DFT results

Formula & System & Method & Remark & Result \\
\hline
In-Ga-Zn oxide (amorphous, 3:1:1 metal atomic ratio) & O atom (bonded to 2 In, 1 Ga and 1 Zn; 2.62 Å from the defect) at interstitial H (charge -1; as H on metal; nearest metals Ga at 1.8 Å, In at 1.9 Å, Zn at 3.0 Å, In at 3.4 Å and In at 3.4 Å) & HSE06 on r²SCAN geometries & such values missed their lab check; a learned potential made the glass; usually not the lowest form at this charge & electric quadrupole coupling constant C_Q of the O-17 nucleus 2.28 MHz \\
a-InGaO (In:Ga = 1:5) & O atom (bonded to 1 In and 2 Ga; 3.39 Å from the defect) at an O vacancy (charge +2; the missing O was bonded to 2 In and 2 Ga; nearest metals Ga at 1.7 Å, Ga at 2.2 Å, In at 2.5 Å, In at 2.9 Å and Ga at 3.1 Å) & HSE06 on r²SCAN geometries & such values missed their lab check; a learned potential made the glass; includes a lasting rearrangement of the glass; the sign means little, as η is near 1 & electric quadrupole coupling constant C_Q of the O-17 nucleus 3.44 MHz \\
a-InZnO (In:Zn = 2:1) & O atom (bonded to 1 In and 3 Zn; 3.63 Å from the defect) at an O vacancy with one H 2.7 Å away (charge -1; as H on metal; the missing O was bonded to 3 In and 1 Zn; the metals nearest to the vacant site are In at 1.5 Å, In at 2.1 Å, Zn at 2.2 Å, In at 2.4 Å and In at 3.7 Å) & HSE06 on r²SCAN geometries & such values missed their lab check; a learned potential made the glass; it may ionize in a larger cell; metals trap two of the electrons, and in HSE06 such forms are almost never as stable as charge +1 & electric quadrupole coupling constant C_Q of the O-17 nucleus 2.49 MHz \\
amorphous In-Ga-Zn oxide (In:Ga:Zn = 3:2:1) & O atom (bonded to 1 In and 2 Ga; 3.90 Å from the defect) at interstitial H (charge -1; as H on metal; nearest metals In at 1.8 Å, In at 1.9 Å, Ga at 2.9 Å, Ga at 3.0 Å and Ga at 3.1 Å) & LAK on r²SCAN geometries & such values missed their lab check; a learned potential made the glass; usually not the lowest form at this charge; includes a lasting rearrangement of the glass; the sign means little, as η is near 1 & electric quadrupole coupling constant C_Q of the O-17 nucleus 4.48 MHz \\
a-GaZnO (Ga:Zn = 1:1) & O atom (bonded to 2 Ga and 1 Zn; 2.77 Å from the defect) at interstitial H (charge -1; as H on metal; nearest metals Zn at 1.7 Å, Zn at 1.7 Å, Ga at 2.6 Å, Ga at 3.0 Å and Zn at 3.4 Å) & LAK on r²SCAN geometries & such values missed their lab check; a learned potential made the glass; the structure isn't a minimum in HSE06; usually not the lowest form at this charge & electric quadrupole coupling constant C_Q of the O-17 nucleus 4.81 MHz \\
a-GaZnO (Ga:Zn = 1:5) & O atom (bonded to 1 Ga and 2 Zn; 3.10 Å from the defect) at an O vacancy holding two H (charge 0; as two H on metals; the missing O was bonded to 1 Ga and 3 Zn; nearest metals Ga at 1.8 Å, Zn at 2.0 Å, Zn at 2.7 Å, Zn at 2.8 Å and Zn at 3.1 Å) & r2SCAN & such values missed their lab check; a learned potential made the glass & electric quadrupole coupling constant C_Q of the O-17 nucleus 3.57 MHz; η$_Q$ 0.51 \\
amorphous In-Zn oxide (In:Zn = 1:1) & O atom (bonded to 2 In and 1 Zn; 3.62 Å from the defect) at an O vacancy holding one H (charge -1; as H on metal; the missing O was bonded to 3 In; nearest metals In at 2.1 Å, In at 2.2 Å, In at 2.3 Å, Zn at 3.1 Å and Zn at 3.2 Å) & r2SCAN & such values missed their lab check; a learned potential made the glass; it may ionize in a larger cell; metals trap two of the electrons, and in HSE06 such forms are almost never as stable as charge +1 & electric quadrupole coupling constant C_Q of the O-17 nucleus 3.58 MHz; η$_Q$ 0.59 \\
a-GaZnO (Ga:Zn = 5:1) & O atom (bonded to 3 Ga; 2.66 Å from the defect) (the higher in coupling of 2 such) at an O vacancy holding two H (charge 0; as two H on metals; the missing O was bonded to 3 Ga; nearest metals Ga at 1.7 Å, Ga at 1.9 Å, Ga at 2.3 Å, Ga at 3.3 Å and Ga at 3.4 Å) & LAK on r²SCAN geometries & such values missed their lab check; a learned potential made the glass & electric quadrupole coupling constant C_Q of the O-17 nucleus 5.79 MHz \\
amorphous In-Ga oxide (In:Ga = 1:1) & O atom (bonded to 3 Ga; 2.49 Å from the defect) at interstitial H (charge -1; as H on metal; nearest metals Ga at 1.7 Å, In at 1.9 Å, Ga at 2.9 Å, Ga at 3.0 Å and In at 3.5 Å) & r2SCAN & such values missed their lab check; a learned potential made the glass; usually not the lowest form at this charge & electric quadrupole coupling constant C_Q of the O-17 nucleus 4.85 MHz; η$_Q$ 0.46 \\
In-Ga-Zn oxide (amorphous, 1:4:1 metal atomic ratio) & O atom (bonded to 1 In and 2 Ga; 2.94 Å from the defect) at interstitial H (charge -1; as a hydroxyl; nearest metals Ga at 2.5 Å, Ga at 2.7 Å, In at 2.7 Å, In at 2.7 Å and Zn at 2.8 Å) & r2SCAN & such values missed their lab check; a learned potential made the glass; metals trap two of the electrons, and in HSE06 such forms are almost never as stable as charge +1; includes a lasting rearrangement of the glass & electric quadrupole coupling constant C_Q of the O-17 nucleus 4.26 MHz; η$_Q$ 0.49 \\
In-Ga-Zn oxide (amorphous, 2:3:1 metal atomic ratio) & O atom (bonded to 1 In and 2 Ga; 3.93 Å from the defect) at interstitial H (charge -1; as H on metal; nearest metals Ga at 1.6 Å, Ga at 2.3 Å, Ga at 2.5 Å, Ga at 2.7 Å and Ga at 3.0 Å) & r2SCAN & such values missed their lab check; a learned potential made the glass; usually not the lowest form at this charge & electric quadrupole coupling constant C_Q of the O-17 nucleus 4.80 MHz; η$_Q$ 0.75 \\
In-Ga-Zn oxide (amorphous, 10:1:1 metal atomic ratio) & O atom (bonded to 2 In and 1 Ga; 3.52 Å from the defect) at interstitial H (charge -1; as a hydroxyl; nearest metals In at 2.5 Å, In at 2.7 Å, In at 2.8 Å, Ga at 2.8 Å and Ga at 2.9 Å) & LAK on r²SCAN geometries & such values missed their lab check; a learned potential made the glass; it may ionize in a larger cell; metals trap two of the electrons, and in HSE06 such forms are almost never as stable as charge +1 & electric quadrupole coupling constant C_Q of the O-17 nucleus 4.54 MHz \\
a-InZnO (In:Zn = 1:2) & O atom (bonded to 2 In and 2 Zn; 3.74 Å from the defect) at an O vacancy holding two H (charge +2; as one H on metal and a hydroxyl; the missing O was bonded to 1 In and 3 Zn; nearest metals Zn at 1.9 Å, Zn at 2.0 Å, In at 2.2 Å, Zn at 2.2 Å and Zn at 2.8 Å) & HSE06 on r²SCAN geometries & such values missed their lab check; a learned potential made the glass & electric quadrupole coupling constant C_Q of the O-17 nucleus -2.16 MHz \\
amorphous In-Ga oxide (In:Ga = 2:1) & O atom (neighbours Ga at 1.85 Å (which has 4 O), In at 2.08 Å (5 O), In at 2.31 Å (5 O); 2.19 Å from the defect) at an O vacancy (charge +2; the missing O was bonded to 2 In and 2 Ga; nearest metals In at 2.1 Å, Ga at 2.2 Å, In at 2.2 Å, Ga at 2.5 Å and Ga at 3.7 Å) & r2SCAN & such values missed their lab check; a learned potential made the glass & electric quadrupole coupling constant C_Q of the O-17 nucleus 5.44 MHz; η$_Q$ 0.72 \\
In-Ga-Zn oxide (amorphous, 1:1:2 metal atomic ratio) & O atom (bonded to 2 In and 2 Zn; 3.69 Å from the defect) at an O vacancy holding two H (charge +2; as one H on metal and a hydroxyl; the missing O was bonded to 1 In, 1 Ga and 2 Zn; nearest metals Zn at 2.0 Å, Zn at 2.0 Å, In at 2.2 Å, Ga at 2.4 Å and Zn at 3.4 Å) & LAK on r²SCAN geometries & such values missed their lab check; a learned potential made the glass & electric quadrupole coupling constant C_Q of the O-17 nucleus -3.86 MHz \\
a-GaZnO (Ga:Zn = 2:1) & O atom (bonded to 2 Ga and 1 Zn; 3.64 Å from the defect) at interstitial H (charge -1; as a hydroxyl; nearest metals Zn at 2.3 Å, Ga at 2.4 Å, Zn at 2.9 Å, Ga at 2.9 Å and Ga at 3.1 Å) & LAK on r²SCAN geometries & such values missed their lab check; a learned potential made the glass; metals trap two of the electrons; includes a lasting rearrangement of the glass & electric quadrupole coupling constant C_Q of the O-17 nucleus 5.03 MHz \\
In-Ga-Zn oxide (amorphous, 5:1:6 metal atomic ratio) & O atom (bonded to 2 In and 2 Zn at 1.93 to 2.24 Å), sample 6, generated by quenching, no defect introduced & r²SCAN with semicore states & such values missed their lab check; a learned potential made the glass & electric quadrupole coupling constant C_Q of the O-17 nucleus -1.94 MHz \\
amorphous-phase In$_2$O$_3$ & O atom (bonded to 4 In; 2.74 Å from the defect) at interstitial H (charge -1; as a hydroxyl; nearest metals In at 2.6 Å, In at 2.7 Å, In at 2.7 Å, In at 2.7 Å and In at 2.9 Å) & LAK on r²SCAN geometries & such values missed their lab check; a learned potential made the glass; it may ionize in a larger cell; metals trap two of the electrons, and in HSE06 such forms are almost never as stable as charge +1 & electric quadrupole coupling constant C_Q of the O-17 nucleus 2.36 MHz \\
amorphous In-Ga oxide (In:Ga = 1:2) & O atom (bonded to 1 In and 2 Ga; 2.58 Å from the defect) at an O vacancy (charge +2; the missing O was bonded to 2 In and 1 Ga; nearest metals In at 2.2 Å, In at 2.3 Å, Ga at 2.8 Å, Ga at 3.3 Å and Ga at 3.5 Å) & r2SCAN & such values missed their lab check; a learned potential made the glass; includes a lasting rearrangement of the glass & electric quadrupole coupling constant C_Q of the O-17 nucleus 6.20 MHz; η$_Q$ 0.23 \\
In-Ga-Zn oxide (amorphous, 1:3:2 metal atomic ratio) & O atom (bonded to 1 In, 1 Ga and 1 Zn; 2.73 Å from the defect) at an O vacancy with one H 2.1 Å away (charge -1; as H on metal; the missing O was bonded to 1 In, 1 Ga and 1 Zn; the metals nearest to the vacant site are Zn at 1.5 Å, Ga at 1.6 Å, In at 2.4 Å, Ga at 3.1 Å and Zn at 3.3 Å) & LAK on r²SCAN geometries & such values missed their lab check; a learned potential made the glass; the structure isn't a minimum in HSE06; metals trap two of the electrons, and in HSE06 such forms are almost never as stable as charge +1 & electric quadrupole coupling constant C_Q of the O-17 nucleus 3.67 MHz \\
In-Ga-Zn oxide (amorphous, 2:1:2 metal atomic ratio) & O atom (bonded to 1 In, 1 Ga and 2 Zn at 1.85 to 2.23 Å), sample 6, generated by quenching, no defect introduced & r²SCAN with semicore states & such values missed their lab check; a learned potential made the glass & electric quadrupole coupling constant C_Q of the O-17 nucleus -2.81 MHz \\
In-Ga-Zn oxide (amorphous, 1:1:4 metal atomic ratio) & O atom (bonded to 1 In, 1 Ga and 1 Zn; 2.93 Å from the defect) at interstitial H (charge -1; as a hydroxyl; nearest metals Ga at 2.5 Å, Zn at 2.6 Å, Zn at 2.6 Å, Zn at 2.9 Å and Ga at 2.9 Å) & LAK on r²SCAN geometries & such values missed their lab check; a learned potential made the glass; it may ionize in a larger cell; metals trap two of the electrons, and in HSE06 such forms are almost never as stable as charge +1 & electric quadrupole coupling constant C_Q of the O-17 nucleus 5.06 MHz \\
a-InGaZnO$_4$ (low density, 5.53 g/cc) & O atom (bonded to 2 In, 1 Ga and 1 Zn; 3.09 Å from the defect) at an O vacancy with one H 2.7 Å away (charge -1; as H on metal; the missing O was bonded to 2 In and 1 Zn; the metals nearest to the vacant site are Zn at 1.7 Å, In at 1.7 Å, In at 2.3 Å, Zn at 3.2 Å and In at 3.3 Å) & HSE06 on r²SCAN geometries & such values missed their lab check; a learned potential made the glass; metals trap two of the electrons, and in HSE06 such forms are almost never as stable as charge +1 & electric quadrupole coupling constant C_Q of the O-17 nucleus -3.37 MHz \\
a-InGaO (In:Ga = 3:1) & O atom (bonded to 4 In at 2.14 to 2.37 Å), sample 6, generated by quenching, no defect introduced & r²SCAN with semicore states & such values missed their lab check; a learned potential made the glass & electric quadrupole coupling constant C_Q of the O-17 nucleus 2.16 MHz \\
a-GaZnO (Ga:Zn = 1:2) & O atom (bonded to 2 Ga and 2 Zn; 2.98 Å from the defect) at an O vacancy holding one H (charge +1; as H on metal; the missing O was bonded to 2 Ga and 1 Zn; nearest metals Zn at 1.9 Å, Ga at 2.0 Å, Ga at 2.4 Å, Zn at 3.2 Å and Ga at 3.3 Å) & r2SCAN & such values missed their lab check; a learned potential made the glass; the sign means little, as η is near 1 & electric quadrupole coupling constant C_Q of the O-17 nucleus 2.40 MHz; η$_Q$ 0.97 \\
a-InZnO (In:Zn = 5:1) & O atom (bonded to 4 In; 2.92 Å from the defect) at an O vacancy holding one H (charge +1; as H on metal; the missing O was bonded to 3 In; nearest metals In at 2.1 Å, In at 2.3 Å, In at 2.4 Å, Zn at 3.1 Å and In at 3.8 Å) & LAK on r²SCAN geometries & such values missed their lab check; a learned potential made the glass & electric quadrupole coupling constant C_Q of the O-17 nucleus 1.29 MHz \\
In-Ga-Zn oxide (amorphous, 1:2:1 metal atomic ratio) & O atom (bonded to 3 In and 1 Zn; 3.30 Å from the defect) at an O vacancy with one H 2.3 Å away (charge -1; as H on metal; the missing O was bonded to 1 In, 2 Ga and 1 Zn; the metals nearest to the vacant site are Ga at 1.6 Å, In at 1.7 Å, Ga at 2.5 Å, Zn at 2.6 Å and In at 3.7 Å) & r2SCAN & such values missed their lab check; a learned potential made the glass; metals trap two of the electrons, and in HSE06 such forms are almost never as stable as charge +1 & electric quadrupole coupling constant C_Q of the O-17 nucleus -3.30 MHz; η$_Q$ 0.11 \\
In-Ga-Zn oxide (amorphous, 3:1:2 metal atomic ratio) & O atom (bonded to 2 In and 2 Zn; 3.37 Å from the defect) at interstitial H (charge -1; as a hydroxyl; nearest metals In at 2.5 Å, In at 2.6 Å, Zn at 2.6 Å, Zn at 2.7 Å and Zn at 2.7 Å) & r2SCAN & such values missed their lab check; a learned potential made the glass; metals trap two of the electrons, and in HSE06 such forms are almost never as stable as charge +1; includes a lasting rearrangement of the glass & electric quadrupole coupling constant C_Q of the O-17 nucleus -2.04 MHz; η$_Q$ 0.86 \\
In-Ga-Zn oxide (amorphous, 4:2:3 metal atomic ratio) & O atom (bonded to 4 In; 2.87 Å from the defect) at an O vacancy holding one H (charge -1; as H on metal; the missing O was bonded to 1 In, 1 Ga and 2 Zn; nearest metals Ga at 1.7 Å, Zn at 1.9 Å, Zn at 1.9 Å, In at 2.6 Å and Ga at 3.2 Å) & LAK on r²SCAN geometries & such values missed their lab check; a learned potential made the glass; metals trap two of the electrons, and in HSE06 such forms are almost never as stable as charge +1 & electric quadrupole coupling constant C_Q of the O-17 nucleus -2.00 MHz \\
In-Ga-Zn oxide (amorphous, 5:1:3 metal atomic ratio) & O atom (bonded to 2 In and 2 Zn; 3.73 Å from the defect) at an O vacancy (charge +2; the missing O was bonded to 2 In and 2 Zn; nearest metals In at 2.3 Å, In at 2.5 Å, Zn at 2.5 Å, Zn at 2.7 Å and Zn at 2.8 Å) & LAK on r²SCAN geometries & such values missed their lab check; a learned potential made the glass; includes a lasting rearrangement of the glass & electric quadrupole coupling constant C_Q of the O-17 nucleus -1.60 MHz \\
In-Ga-Zn oxide (amorphous, 1:3:6 metal atomic ratio) & O atom (bonded to 2 Ga and 1 Zn; 3.04 Å from the defect) (the higher in coupling of 2 such) at an O vacancy (charge 0; the missing O was bonded to 1 Ga and 3 Zn; nearest metals Zn at 1.5 Å, Ga at 1.6 Å, Zn at 2.0 Å, Zn at 2.7 Å and Zn at 3.5 Å) & HSE06 on r²SCAN geometries & such values missed their lab check; a learned potential made the glass & electric quadrupole coupling constant C_Q of the O-17 nucleus 6.45 MHz \\
amorphous Ga2O3 & O atom (bonded to 3 Ga; 3.46 Å from the defect) at an O vacancy (charge +2; the missing O was bonded to 3 Ga; nearest metals Ga at 2.3 Å, Ga at 2.3 Å, Ga at 2.5 Å, Ga at 3.1 Å and Ga at 3.1 Å) & LAK on r²SCAN geometries & such values missed their lab check; a learned potential made the glass & electric quadrupole coupling constant C_Q of the O-17 nucleus 5.87 MHz \\